{"formula": "SrCuSn", "sg": "P4/nmm, No. 129", "xc": "PBEsol", "single-crystal elastic constant C33 [GPa]": 70.96, "single-crystal elastic constant C44 [GPa]": 17.56, "orientationally averaged unscreened plasma frequency [eV]": 3.943, "in-plane Drude plasma frequency [eV]": 4.695, "ωp ∥ c [eV]": 1.601, "orientation-averaged ρλ product [10⁻¹⁶ Ω m²]": 17.86}
{"formula": "HfS", "sg": "P63/mmc, No. 194", "xc": "PBEsol", "remark": "doubtful: two programs disagree under PBEsol", "phonon contribution to the basal-plane electrical resistivity at room temperature [uOhm cm]": 24.43, "electron-phonon coupling strength λ": 0.404}
{"formula": "CuBiS2", "sg": "R-3m, No. 166", "xc": "WC", "formation enthalpy [eV atom⁻¹]": -0.20, "experimental value": "CuBiS2 (Pnma): formation enthalpy = -0.3581 eV/atom (298 K, EMF)"}
{"formula": "HfRuCu4", "sg": "F-43m", "xc": "PBEsol", "room-temperature resistivity [uOhm cm]": 66.4}
{"formula": "Nb2MoRu4Rh", "sg": "P4/mmm, No. 123", "xc": "HSE06", "N(E) within ~0.2 eV of EF [states/eV per atom]": 0.752}
{"formula": "YNiC2", "sg": "Amm2, No. 38", "xc": "r²SCAN", "remark": "without LO-TO splitting", "highest phonon wavenumber at q = 0 (without LO–TO splitting) [cm-1]": 1369}
{"formula": "Cu5InSb", "sg": "P4/mmm, No. 123", "xc": "BEEF-vdW", "N(E) within ~0.2 eV of EF [states/eV per atom]": 0.349}
{"formula": "AlSb", "sg": "P42/mnm, No. 136", "case": "uniaxial strain ∥ [110]: -0.5%", "xc": "PBEsol", "lowest optical-branch frequency at the BZ center (negative for an imaginary mode) [cm-1]": 12.85, "average κL at room temperature [W/(m·K)]": 11.88, "phonon thermal conductivity κph in the plane normal to c at room temperature [W/(m·K)]": 10.42, "κL along the c axis at room temperature [W/(m·K)]": 14.79, "lattice thermal conductivity (κxx + κyy + κzz)/3 at room temperature with one isotope per element [W/(m·K)]": 12.01, "experimental value": "unstrained AlSb (F-43m): thermal conductivity = 0.6 W/(cm K) (298 K, lattice part); unstrained AlSb (zincblende, F-43m): thermal conductivity = 57 W/(m K) (298 K)"}
{"formula": "CsOsF6", "sg": "R-3m, No. 166", "xc": "PBEsol", "remark": "without LO-TO splitting", "highest phonon wavenumber at q = 0 (without LO–TO splitting) [cm-1]": 664}
{"formula": "MgLaAuGe2", "sg": "I-4m2, No. 119", "xc": "r2SCAN-L", "formation enthalpy [eV atom⁻¹]": -0.63}
{"formula": "NbW2Mo", "sg": "Fm-3m, No. 225", "xc": "PBEsol", "ΘD (elastic) [K]": 386.2}
{"formula": "SrZnAs", "sg": "C2/m, No. 12", "xc": "HSE06", "formation enthalpy [eV atom⁻¹]": -0.86}
{"formula": "AgRuAu2", "sg": "I-4m2, No. 119", "xc": "PBEsol", "magnetic moment [Bohr magnetons per atom]": 0.42}
{"formula": "D019 WCo3", "sg": "P63/mmc", "case": "-2% biaxial strain in the (0001) plane", "xc": "HSE06", "remark": "doubtful; without LO-TO splitting", "highest phonon wavenumber at q = 0 (without LO–TO splitting) [cm-1]": 357}
{"formula": "HfTaMo2C4", "sg": "Cmmm", "xc": "WC", "calculated E_gap [eV]": 0.00}
{"formula": "Pd5Sn", "sg": "C2, No. 5", "xc": "HSE06", "N(E) within ~0.2 eV of EF [states/eV per atom]": 0.390, "isotropic shear modulus μ (Hill approximation) [GPa]": 43.71, "VRH-averaged elastic modulus E [GPa]": 120.6, "Poisson's ratio νH in the Hill approximation": 0.380, "aggregate compressional wave velocity VP [km/s]": 4.418, "vt (polycrystal) [km/s]": 1.947}